fluorine incorporated interstitially at the boundary between (101) twins in the C54 phase of TiSi₂, 1.24 nm⁻² solute, setting a < b < c; PBEsol (remark: not checked against measurements); minimum E_seg with respect to an equivalent bulk TiSi₂ site (negative if bound) -0.25 eV